Calculated properties

| Formula | Symmetry | System | Theory | Electronic density of states near the Fermi level (within about 0.4 eV) [states/eV per atom] |
|---|---|---|---|---|
| LiO2 | Pa-3 | - | r2SCAN+rVV10 | 1.218 |
| SrCa2Cu2 | P4/mbm, No. 127 | Na_Sr, 1 in 6 | r2SCAN+D4 | 0.653 |
| Pd5Sn2 | C2/c, No. 15 | In_Sn, 1 in 8 | r²SCAN | 0.359 |
| Mg9In2Al | P4/mmm, No. 123 | Ca_Mg (site 1 of 4), 1 in 36 | optB88-vdW | 0.413 |